## Ta2Nb3W (R-3m)
LAK results
remark: doubtful: it includes the strain energy of another functional's geometry
enthalpy of formation: 0.10 eV per atom

## Hg3Cd3SeTe5 (P3m1)
GGA-PBEsol results
remark: doubtful
average lattice thermal conductivity at room temperature: 1.310 W/m·K
c-axis κ$_{lat}$ at room temperature: 1.170 W/m·K
isotropic average of the lattice thermal conductivity tensor at room temperature in the absence of isotopic disorder: 1.317 W/m·K

## Sn7GeAs8Se8 (P2)
SCAN+rVV10 results
calculated E$_{g}$: 1.43 eV

## Au$_{2}$CdSiTe$_{4}$ (I-42m), at the lattice parameters of Au$_{2}$ZnSiTe$_{4}$
HSE06 hybrid DFT results
calculated minimum vertical band gap: 0.510 eV

## MnCr$_{2}$Se$_{4}$ (P-1)
PET-OMat-S (machine-learned potential) results
remark: doubtful
shear modulus (VRH average): 27.51 GPa
Hill-averaged Young's modulus: 70.56 GPa
polycrystalline Poisson's ratio ν (Hill average): 0.282
longitudinal wave speed c$_{L}$ in a polycrystal: 4.059 km/s
transverse elastic wave velocity in the polycrystal: 2.235 km/s
elastic Debye temperature θ$_{D}$: 271.2 K

## TiAu$_{2}$ (P4/nmm)
OFR2 results
enthalpy of formation: -0.32 eV per atom

## SiP (R3m), on the lattice of GeP
rVV10 results
lowest zone-center optical phonon frequency (negative if imaginary): 104.5 cm⁻¹

## Mg$_{5}$ZnO$_{6}$ (P-6m2), under 2 GPa
PBEsol0 results
calculated E$_{g}$: 5.08 eV

## CuAl2-type Fe$_{2}$B
WC results
calculated E$_{g}$: 0.00 eV
measured: band gap 0 eV (a metal, no gap)

## Rb$_{2}$Sc$_{2}$F$_{4}$Br$_{3}$Cl (I4mm)
HSE06 hybrid DFT results
enthalpy of formation: -2.99 eV per atom

## ZnHg$_{3}$Se$_{4}$ (Amm2)
DFT-LDA results
remark: without LO-TO splitting
highest Γ-point phonon frequency: 210 cm⁻¹

## Ti$_{3}$FeIrGa$_{3}$ (P-6)
GGA-PBEsol results
bulk elastic modulus: 158 GPa